Computed values

| crystal | symmetry | system | theory | result |
|---|---|---|---|---|
| tetragonal HfNi₂Pt | P4/mmm | at the lattice parameters of HfPtPd₂ | GGA-PBEsol | lowest optical phonon at the zone centre (negative if imaginary) 80.60 cm⁻¹ |
| tetragonal IrLaSr₂Y | P4/mmm | - | PET-MAD-S 1.6 (machine-learned potential) | lowest optical phonon at the zone centre (negative if imaginary) 27.53 cm⁻¹ |
| monoclinic PoSe₄Te | P2/m | under +3.6% shear between [100] and [010] | LDA | lowest optical phonon at the zone centre (negative if imaginary) 19.47 cm⁻¹ |
| rhombohedral dititanium nitride (Ti₂N) | R3̄m | - | HISS | lowest optical phonon at the zone centre (negative if imaginary) 232.2 cm⁻¹ |
| orthorhombic BeS₂Se₂Zn₃ | Amm2 | - | r²SCAN | lowest optical phonon at the zone centre (negative if imaginary) 64.02 cm⁻¹; mean lattice thermal conductivity at 300 K 13.62 W/(m K); mean lattice thermal conductivity at 300 K with a single isotope of each element 14.29 W/(m K) |
| Mg4ZnSSeTe3 | Cm | - | r²SCAN | lowest optical phonon at the zone centre (negative if imaginary) 49.03 cm⁻¹ |
| triclinic O₁₂Pb₅Sn₃ | P1 | (001) biaxial strain, ε = +1% | r²SCAN | lowest optical phonon at the zone centre (negative if imaginary) 42.81 cm⁻¹ |
| tetragonal ordered In₀.₂Al₀.₈Sb | I4̄m2 | - | r2SCAN+D3(BJ) | lowest optical phonon at the zone centre (negative if imaginary) 42.44 cm⁻¹; mean electronic relative permittivity 10.79; long-wavelength refractive index (mean over directions) 3.285 |